Simulation summary

formula  case  method  remark  result
a-Si3N4 with 4.3 NH2/nm² and 4.3 NH/nm²  reaction WF6 → WF5* + F* at a full inhibitor layer of acetylacetone (enol) (bound by Hacac + NH2* → C5H7O2* + NH3; 3.4 per nm²), less one molecule per cell,, 1.16 nm² cell  HSE06-D3(BJ)//r2SCAN+rVV10  not checked against measurements; a product has no bond to the surface, and might desorb; a surface atom is drawn up, over an unknown barrier; its edge-sharing tetrahedra may be unusually reactive; one patch of a glass that a learned potential made; the slab has a lower form  final-state energy with products adsorbed, relative to reactants at infinite separation -1.17 eV
loss of one H atom from adsorbed CoH(PF3) to the Co/Si-terminated CoSi(100) surface, leaving Co(PF3)* and H*  -  RPBE//rev-vdW-DF2  this method puts whole depositions too far uphill  ΔE_rxn (species adsorbed separately) 0.45 eV